Simulation summary

Q: What does PBEsol give for ordered Cd0.75Zn0.25S0.75Se0.25 (space group R3m, rhombohedral) (remark: doubtful)?
A: The static dielectric constant ε0 is 10.1.